Computed values

Compound & Space group & Case & Method & Remark & Result & experiment \\
\hline
NiCa2 & Pnma & (010) face, film 3.9 angstroms in thickness & HSE06 & - & computed electronic band gap 0.00 eV & - \\
CuNiCo & P4/nmm & - & HSE06 & - & computed electronic band gap 0.00 eV & - \\
Ti3NiGe2Si2 & Pm & V substituting for Ti (6-fold site), 1 in 12 & HSE06 & - & energy of substitution 0.39 eV & - \\
Sc3As2Se & C2/m & - & r²SCAN & - & lattice constant a 6.693 Å; unit-cell edge length b 11.62 Å; c 3.865 Å & - \\
Al3Co2Si & Fd-3m & iron incorporated on the cobalt sublattice (Fe_{Co}), substitution level 1/8 & r²SCAN & - & lattice constant a 10.62 Å; average distance from the dopant site to its 12 nearest neighbors 2.524 Å; relative variation of the volume per atom 0.123 % & - \\
orthorhombic BeSiN2 & Pna2_1 & (010) face, film 14.4 angstroms in thickness & HSE12s & - & computed electronic band gap 4.95 eV & - \\
Al2AgNi & P4/mmm & iron incorporated on the nickel sublattice (Fe_{Ni}), substitution level 1/8 & r²SCAN & doubtful & net spin magnetization integrated over the cell 1.991 Bohr magnetons & - \\
BiSn2Pt9 & P4/mmm & neutral carbon in an interstitial position (C_{i}), 24-atom supercell, elemental reference states & optB88-vdW & doubtful: it includes the strain energy of another functional's geometry & formation enthalpy 3.30 eV & - \\
Ti6CoS2 & P31m & neutral S vacancy, 27-atom cell & LDA & - & N(E) within ~0.4 eV of EF 0.993 states/eV per atom & - \\
1T-VS2 & P-3m1 & - & rVV10 & - & N(E) within ~0.4 eV of EF 0.621 states/eV per atom; spin polarization near the Fermi level 12.07 %; largest local magnetic moment (spin contribution) 0.589 Bohr magnetons & - \\
GaAg2CaS4 & I-42m & - & HISS & - & N(E) within ~0.2 eV of EF 0.232 states/eV per atom & - \\
rock-salt PbTe & Fm-3m & - & LDA & - & computed smallest direct gap 0.681 eV & smallest direct gap = 0.32 eV (rocksalt, 300 K) \\